Q: What does HSE06 hybrid DFT give for the La-C pair (LaAl–CAl) in alpha-Al2O3 (charge +2, spin 1/2, about C1 symmetry, nucleus: O with 2 Al at 1.83 to 1.85 Å, 1 O at 2.08 Å and 1 La at 2.14 Å, with the most spin)?
A: The isotropic hyperfine interaction with the oxygen-17 nucleus is -95.7 MHz, the axial component of the ¹⁷O hyperfine tensor, (A∥ − A_iso)/2 is -85.0 MHz, the ¹⁷O quadrupole coupling constant is -8.99 MHz, the electric field gradient asymmetry parameter is 0.21, the local spin population from Voronoi analysis is 0.508 electrons and the s contribution to the site's PAW-sphere spin magnetisation is 0.015 electrons.

Q: What does r²SCAN on HSE06 geometries give for vanadium at the Hf position in m-HfO2 (charge +2, spin 1/2, about C1 symmetry, nucleus: O with 3 Hf at 2.05 to 2.14 Å, 2.55 Å from the atom with the most spin) (remark: a lower, rearranged state exists; in a test radical the isotropic part was over 25% off the all-electron value)?
A: The isotropic hyperfine interaction with the oxygen-17 nucleus is -23.7 MHz and the axial component of the ¹⁷O hyperfine tensor, (A∥ − A_iso)/2 is -22.8 MHz.